Computed values

Formula & Space group & System & Theory & Remark & Result \\
\hline
trigonal TaWMo(11-20) slab & No. 156 & 6.8 Å film & DFT-PBE & - & D(E) averaged from about 0.2 eV below to about 0.2 eV above EF 0.988 states/eV per atom \\
trigonal Ga2NAs & No. 156 & - & r²SCAN+D4 & - & D(E) averaged from about 0.2 eV below to about 0.2 eV above EF 0.104 states/eV per atom \\
hexagonal InSn(10-10) slab & No. 194 & 8.0 Å film & DFT-r2SCAN & - & D(E) averaged from about 0.2 eV below to about 0.2 eV above EF 0.565 states/eV per atom \\
monoclinic RuCo5(100) slab & No. 12 & 6.1 Å film & DFT-r2SCAN & - & D(E) averaged from about 0.2 eV below to about 0.2 eV above EF 1.036 states/eV per atom; spin polarization ratio near the Fermi energy -49.25 %; max. atomic spin moment ms 1.990 μB \\
TiMoPt2Ni2 & Cm & - & DFT (LDA) & - & D(E) averaged from about 0.2 eV below to about 0.2 eV above EF 0.682 states/eV per atom \\
rhombohedral CSi7(11-20) slab & No. 160 & 9.1 Å film & DFT (LDA) & - & D(E) averaged from about 0.2 eV below to about 0.2 eV above EF 0.250 states/eV per atom \\
V3CN2 & P-3m1 & (10-10) surface, 7.6 Å film & DFT-PBE & - & D(E) averaged from about 0.2 eV below to about 0.2 eV above EF 0.666 states/eV per atom \\
orthorhombic MoOS(100) slab & No. 65 & 6.9 Å film & DFT-PBE & - & D(E) averaged from about 0.2 eV below to about 0.2 eV above EF 0.577 states/eV per atom \\
MnSe & Fm-3m & (001) surface, 12.8 Å film & DFT-r2SCAN & - & D(E) averaged from about 0.2 eV below to about 0.2 eV above EF 0.390 states/eV per atom; spin polarization ratio near the Fermi energy 14.45 %; max. atomic spin moment ms 4.335 μB \\
orthorhombic NiSi(110) slab & No. 59 & 4.4 Å film & DFT-PBEsol & doubtful & D(E) averaged from about 0.2 eV below to about 0.2 eV above EF 0.346 states/eV per atom \\
ThCr2Si2-type LaIr2Si2 & - & - & vdW-DF-cx & - & D(E) averaged from about 0.2 eV below to about 0.2 eV above EF 0.375 states/eV per atom \\
B2 PtAl & Pm-3m & (110) surface, 8.7 Å film & DFT-PBEsol & - & D(E) averaged from about 0.2 eV below to about 0.2 eV above EF 0.371 states/eV per atom \\
orthorhombic NbMo(010) slab & No. 65 & 18.2 Å film & DFT-PBEsol & - & D(E) averaged from about 0.2 eV below to about 0.2 eV above EF 0.750 states/eV per atom \\
PdNiSi2 & - & (010)-oriented film, about 12 Å thick (on the ordered crystal's own axes) & DFT-PBEsol & - & D(E) averaged from about 0.2 eV below to about 0.2 eV above EF 0.456 states/eV per atom \\
rhombohedral Fe2O3(0001) slab & No. 167 & 4.4 Å film & DFT-PBE & - & D(E) averaged from about 0.2 eV below to about 0.2 eV above EF 1.118 states/eV per atom; spin polarization ratio near the Fermi energy -22.33 %; max. atomic spin moment ms 3.351 μB \\
tetragonal CuO(101) slab & No. 131 & 5.1 Å film & DFT-PBE & - & D(E) averaged from about 0.2 eV below to about 0.2 eV above EF 0.723 states/eV per atom \\
AuCu4Al5 & Cm & (010) surface, 8.2 Å film & DFT-r2SCAN & doubtful & D(E) averaged from about 0.2 eV below to about 0.2 eV above EF 0.359 states/eV per atom \\
L12 MnPt3(111) slab & No. 221 & 11.2 Å film & r²SCAN+rVV10 & doubtful & D(E) averaged from about 0.2 eV below to about 0.2 eV above EF 0.728 states/eV per atom \\
orthorhombic FeBiI(100) slab & No. 31 & 5.6 Å film & DFT-PBE & - & D(E) averaged from about 0.2 eV below to about 0.2 eV above EF 0.554 states/eV per atom; spin polarization ratio near the Fermi energy -39.49 %; max. atomic spin moment ms 2.568 μB \\
TiTaSi4 & - & (110)-oriented film, about 8 Å thick (on the ordered crystal's own axes), with Al for the outermost Si & DFT-PBE & - & D(E) averaged from about 0.2 eV below to about 0.2 eV above EF 0.500 states/eV per atom \\
tetragonal W2GeSi3(110) slab & No. 99 & 4.6 Å film & DFT-r2SCAN & doubtful & D(E) averaged from about 0.2 eV below to about 0.2 eV above EF 0.695 states/eV per atom \\
monoclinic CaSb2(010) slab & No. 11 & 8.6 Å film & DFT-PBE & doubtful & D(E) averaged from about 0.2 eV below to about 0.2 eV above EF 0.492 states/eV per atom \\
KFe2As2 & I4/mmm & (101) surface, 7.2 Å film & DFT-PBE & - & D(E) averaged from about 0.2 eV below to about 0.2 eV above EF 0.728 states/eV per atom; spin polarization ratio near the Fermi energy -49.60 %; max. atomic spin moment ms 2.266 μB \\
tetragonal PtCdSb3 & No. 107 & two-dimensional crystal, 3 layers & PBE+D3(BJ) & - & D(E) averaged from about 0.2 eV below to about 0.2 eV above EF 0.511 states/eV per atom \\